Simulation summary

Q: What does RPBE//r²SCAN+rVV10 give for the reaction O-H* + ZnEt2 → O-ZnEt* + C2H6 (first ligand exchange) on hydroxylated monoclinic ZrO2(-111), with 2.3 terminal OH, 2.3 bridging OH and 2.3 H2O per nm² (1.33 nm² cell) (remark: r2SCAN+rVV10 missed its lab check on barriers; other bonds change too)?
A: The activation barrier relative to the adsorbed state is 0.32 eV, the ΔE_TS with reactants at infinite separation as reference is 1.34 eV, the ΔE‡_rev (adsorbed products) is 1.34 eV and the overall energy barrier including desorption (largest rise from any state to a later one) is 1.34 eV.

Task: estimate the HSE06-D3(BJ)//r²SCAN+rVV10 with a CCSD(T) cluster correction result for the reaction O-Sn(NMe2)(OH)2* + H2O → O-Sn(OH)3* + HNMe2 (co-reactant's ligand exchange; following O-H* + Sn(NMe2)4 → O-Sn(NMe2)3* + HNMe2 and then O-Sn(NMe2)3* + H2O → O-Sn(NMe2)2(OH)* + HNMe2 and then O-Sn(NMe2)2(OH)* + H2O → O-Sn(NMe2)(OH)2* + HNMe2; the grafted Sn is bonded to one O of the surface) on OH-terminated α-cristobalite SiO2(101) with 4.9 OH nm⁻² as single silanols (A_cell = 1.63 nm²) (remark: r2SCAN+rVV10 missed its lab check on barriers).
Answer: energy barrier relative to the adsorbed reactants 0.36 eV, saddle-point energy relative to the reactant asymptote -0.27 eV, ΔE‡_rev (adsorbed products → TS) 1.03 eV and overall energy barrier including desorption (largest rise from any state to a subsequent one) 1.30 eV

Q: What does HSE06-D3(BJ)//r²SCAN+rVV10 give for the reaction Si-H* + SiH3(NiPr2) → Si-NiPr2* + SiH4 (ligand's swap with surface hydrogen) on Si(100)-(2×1):H (one H per dimer atom) (A_cell = 1.18 nm²) (remark: not checked against measurements; a higher saddle may lie on the way)?
A: The energy barrier relative to the adsorbed reactants is 1.63 eV, the saddle-point energy relative to the reactant asymptote is 1.05 eV, the ΔE‡_rev (adsorbed products → TS) is 1.02 eV and the overall energy barrier including desorption (largest rise from any state to a subsequent one) is 1.63 eV.

Task: estimate the r²SCAN+rVV10 result for the reaction As (adatom) + P (top layer) → As (top layer) + P (adatom) (an adatom's exchange into the top layer) on clean GaP(110) (1.25 nm² cell) (remark: not checked against measurements).
Answer: activation energy 0.89 eV and reverse activation energy 0.57 eV